First-principles data

r2SCAN+rVV10 predicts that P42/nmc tetragonal Hf₀.₅Zr₀.₅O₂, Al on 12.5% of cation sites, compensating O vacancies on 3.12% of O sites (clamped to the polar phase's (001) plane at 0% biaxial strain, in its own lowest orientation, one quasi-random Hf14Zr14Al4O62 cell) (remark: the tetragonal cell is distorted, and is tetragonal only on average) has an average Z*_Born(Al) of 3.17 e, an average Z*_Born(Hf) of 5.15 e, an average Z*_Born(Zr) of 5.23 e and an average Z*_Born(O) of -2.55 e.
r2SCAN+rVV10 predicts that monoclinic ZrO₂, space group P21/c, doped with aluminum (6.25% of cation sites) and containing 1.56% compensating oxygen vacancies (clamped to the polar phase's (001) plane at 0% biaxial strain, in its own lowest orientation, one quasi-random Zr30Al2O63 cell) has an average Z*_Born(Al) of 3.34 e, an average Z*_Born(Zr) of 5.24 e and an average Z*_Born(O) of -2.60 e.
r2SCAN+rVV10 gives wurtzite AlN with 16.7% B on the cation sublattice ((0001) film at 0% biaxial strain, one quasi-random Al40B8N48 cell) a mean Z* of Al normal to the c axis of 2.54 e, a Z*_33(Al), mean, with axis 3 along c of 2.72 e, a mean Z* of B normal to the c axis of 2.31 e, a Z*_33(B), mean, with axis 3 along c of 2.32 e, a mean Z* of N normal to the c axis of -2.50 e and a Z*_33(N), mean, with axis 3 along c of -2.65 e.
r2SCAN+rVV10 predicts that (Al,Ti):Hf₀.₅Zr₀.₅O₂, tetragonal P42/nmc, 12.5% Al plus 6.25% Ti cation-site substitution with compensating vacancies on 3.12% of O sites (stress-free, one quasi-random Hf13Zr13Al4Ti2O62 cell) (remark: the tetragonal cell is distorted, and is tetragonal only on average) has an average Z*_Born(Al) of 3.18 e, an average Z*_Born(Hf) of 5.16 e, an average Z*_Born(Zr) of 5.25 e, an average Z*_Born(Ti) of 4.88 e and an average Z*_Born(O) of -2.54 e.
r2SCAN+rVV10 predicts that wurtzite Al₀.₆₇Sc₀.₃₃N with 8.33% B on the cation sublattice ((0001) film at +3% biaxial strain, one quasi-random Al28Sc16B4N48 cell) has a mean Z* of Al normal to the c axis of 2.65 e, a Z*_33(Al), mean, with axis 3 along c of 2.87 e, a mean Z* of Sc normal to the c axis of 3.08 e, a Z*_33(Sc), mean, with axis 3 along c of 3.50 e, a mean Z* of B normal to the c axis of 2.36 e and a Z*_33(B), mean, with axis 3 along c of 2.54 e.
r2SCAN+rVV10 gives Sr/Ti co-substituted wurtzite AlN with cation-site fractions of 4.17% Sr and 4.17% Ti (stress-free, one quasi-random Al44Sr2Ti2N48 cell) a mean Z* of Al normal to the c axis of 2.57 e, a Z*_33(Al), mean, with axis 3 along c of 2.72 e, a mean Z* of Sr normal to the c axis of 2.33 e, a Z*_33(Sr), mean, with axis 3 along c of 2.30 e, a mean Z* of Ti normal to the c axis of 3.27 e and a Z*_33(Ti), mean, with axis 3 along c of 3.78 e.
r2SCAN+rVV10 gives (Al,Y):ZrO₂, tetragonal P42/nmc, 6.25% Al plus 6.25% Y cation-site substitution with compensating vacancies on 3.12% of O sites (stress-free, one quasi-random Zr28Al2Y2O62 cell) an average Z*_Born(Al) of 3.20 e, an average Z*_Born(Zr) of 5.35 e, an average Z*_Born(Y) of 3.99 e and an average Z*_Born(O) of -2.65 e.
r2SCAN+rVV10 predicts that cation-deficient wurtzite Al₀.₈₃Sc₀.₁₇N with 4.17% of cation sites vacant to compensate O on 12.5% of anion sites (stress-free, one quasi-random Al38Sc8N42O6 cell) has a mean Z* of Al normal to the c axis of 2.58 e, a Z*_33(Al), mean, with axis 3 along c of 2.70 e, a mean Z* of Sc normal to the c axis of 2.99 e, a Z*_33(Sc), mean, with axis 3 along c of 3.35 e, a mean Z* of N normal to the c axis of -2.60 e and a Z*_33(N), mean, with axis 3 along c of -2.73 e.
r2SCAN+rVV10 gives wurtzite Al0.75Sc0.25N with In on 4.17% of the cation sites (stress-free, one quasi-random Al34Sc12In2N48 cell) a mean Z* of Al normal to the c axis of 2.61 e, a Z*_33(Al), mean, with axis 3 along c of 2.72 e, a mean Z* of Sc normal to the c axis of 2.99 e, a Z*_33(Sc), mean, with axis 3 along c of 3.26 e, a mean Z* of In normal to the c axis of 2.71 e and a Z*_33(In), mean, with axis 3 along c of 2.93 e.
r2SCAN+rVV10 predicts that Zn/Ti co-substituted wurtzite AlN with cation-site fractions of 8.33% Zn and 8.33% Ti ((0001) film at 0% biaxial strain, one quasi-random Al40Zn4Ti4N48 cell) has a mean Z* of Al normal to the c axis of 2.60 e, a Z*_33(Al), mean, with axis 3 along c of 2.75 e, a mean Z* of Zn normal to the c axis of 1.77 e, a Z*_33(Zn), mean, with axis 3 along c of 2.06 e, a mean Z* of Ti normal to the c axis of 3.39 e and a Z*_33(Ti), mean, with axis 3 along c of 4.08 e.
r2SCAN+rVV10 gives wurtzite AlN with Ca on 8.33% of the cation sites and Si on 8.33% of the cation sites ((0001) film at +2% biaxial strain, one quasi-random Al40Ca4Si4N48 cell) a mean Z* of Al normal to the c axis of 2.56 e, a Z*_33(Al), mean, with axis 3 along c of 2.71 e, a mean Z* of Ca normal to the c axis of 2.13 e, a Z*_33(Ca), mean, with axis 3 along c of 2.23 e, a mean Z* of Si normal to the c axis of 3.11 e and a Z*_33(Si), mean, with axis 3 along c of 3.31 e.
r2SCAN+rVV10 predicts that Al,Ti-codoped m-HfO₂ (P21/c), 12.5% Al and 6.25% Ti per cation site, compensating V_O on 3.12% of O sites (stress-free, one quasi-random Hf26Al4Ti2O62 cell) has an average Z*_Born(Al) of 3.30 e, an average Z*_Born(Hf) of 5.06 e, an average Z*_Born(Ti) of 5.02 e and an average Z*_Born(O) of -2.50 e.